fcc Cu with interstitial N at its Σ5 (210)[001] symmetric tilt grain boundary, one N atom per 0.14 nm² of boundary, pulled along its normal at 0 K with the lateral lattice held, 30-site bicrystal 3.6 Å across at its narrowest with boundaries 12 Å apart, strain counted from the clean bicrystal's length, tension positive | r2SCAN (remark: a rearranged structure's, as it has already given way in part) | normal stress (at 25.5% strain): 14.2 GPa | normal stress (at 30% strain): 13.2 GPa | normal stress (at 33% strain): 14.8 GPa